[DFT-r2SCAN] Ba8SiGeBr8 (P-1, no. 2): Ba4SiBr4–Ba4GeBr4 mixing energy (C2/m endmembers as reference) = -0.007 meV per atom